## PbH3F [Pnma]
rev-vdW-DF2 results
electron effective mass m*: 0.53 m0

## Cu2SrO2 [I41/amd], (100)-plane biaxial strain: -1.5%
DFT-PBEsol results
electron effective mass m*: 0.28 m0

## dimorphite (As4S3) [Pnma], 0.5 GPa
N12 results
electron effective mass m*: 1.03 m0

## TiPb2O4 [I4/mmm], keeping the Ca2TiO4 lattice
GLLB-SC results
remark: doubtful
electron effective mass m*: 0.79 m0

## NaBaHgBi [F-43m], +1.5% biaxial strain in the (111) plane, other dimensions held
vdW-DF-C09 results
remark: doubtful
electron effective mass m*: 0.28 m0

## ordered In0.5Al0.5P0.5As0.5 [P3m1]
DFT-PBEsol results
electron effective mass m*: 0.09 m0

## K3Ba6SbP2O3 [C2/m]
DFT-PBEsol results
electron effective mass m*: 0.20 m0

## NaSbTe2 [P1], P1-ordered, unlike-pair fraction 58%
LAK results
remark: doubtful
electron effective mass m*: 0.30 m0

## KFr3Br4 [Cmmm], uniaxial strain ε = +3% along [010]
DFT-HSE06 results
electron effective mass m*: 0.36 m0

## 10H-ZnS [P63mc], under +0.75% shear between [11-20] and [1-100]
DFT-r2SCAN results
electron effective mass m*: 0.20 m0
measured: unstrained ZnS (hexagonal (C6v)): electron mass = 0.28 m_e (single crystal)

## Ga4AlP5 [R3m]
DFT (LDA) results
electron effective mass m*: 0.34 m0

## Pb2ZnWO6 [Fm-3m]
DFT-r2SCAN results
electron effective mass m*: 1.41 m0

## Al2Ga2NP3 [Cm], (100) plane strained biaxially by +2%, remaining dimensions unchanged
DFT-HSE06 results
remark: doubtful
electron effective mass m*: 0.22 m0

## Ga2BPAs2 [Imm2]
DFT (LDA) results
electron effective mass m*: 0.32 m0

## C12H16CdN2S8 [C2/m], (010)-plane biaxial strain: -1.6%
r²SCAN+rVV10 results
remark: doubtful
electron effective mass m*: 1.56 m0

## SnAl2ZnN4 [Cm]
WC results
electron effective mass m*: 0.20 m0

## C6H4F8N2O6 [P-1], uniaxial strain ε = -1% along [100]
r²SCAN+rVV10 results
remark: doubtful
electron effective mass m*: 8.34 m0

## AuLiRb2H6 [I4/mmm]
DFT-HSE06 results
electron effective mass m*: 0.89 m0

## Sr2ScNbO6 [P4/mbm]
vdW-DF2 results
remark: doubtful
electron effective mass m*: 0.49 m0

## Ti2ZrBa3O9 [Amm2], 6 GPa
r²SCAN-L results
electron effective mass m*: 0.68 m0

## AlAuGeSe4 [I-4]
DFT-HSE06 results
electron effective mass m*: 0.17 m0

## BS [Fmm2], keeping the BSe lattice
rev-vdW-DF2 results
electron effective mass m*: 0.44 m0

## Sb6S4Se2Te3 [Cm]
rev-vdW-DF2 results
remark: doubtful: the gap is so narrow that the bands may be inverted
electron effective mass m*: 0.32 m0

## GaHgBr4 [P-1]
r²SCAN+D3(BJ) results
electron effective mass m*: 1.25 m0